* TiTa4Mn5 (P4/mmm): r2SCAN volume 13.9 Å³ per atom
* K4Au2BiSb (Amm2): r2SCAN+rVV10 volume 33.5 Å³ per atom
* Ta5FeRu4 (P4/mmm, tetragonal): r2SCAN volume 15.5 Å³ per atom
* CuRhSe2 (R-3m, rhombohedral): r2SCAN volume 21.1 Å³ per atom
* Sr2PdAuIn4 (Amm2, orthorhombic): r2SCAN volume 25.2 Å³ per atom
* HfPSe (P4/nmm, tetragonal): r2SCAN+rVV10 volume 19.3 Å³ per atom
* La2PdCu3Sn4 (P-4m2): r2SCAN volume 21.8 Å³ per atom
* AuInGa2 (P2_1/m, monoclinic): r2SCAN volume 19.9 Å³ per atom
* Sc2ZrZn3 (P-3m1): r2SCAN volume 18.4 Å³ per atom
* CsSrIrH6 (P312, trigonal): r2SCAN volume 18.4 Å³ per atom
* TiNiZn5 (P4/mmm): r2SCAN volume 14.5 Å³ per atom
* PaHSeCl (R3m, rhombohedral): r2SCAN+rVV10 volume 21.5 Å³ per atom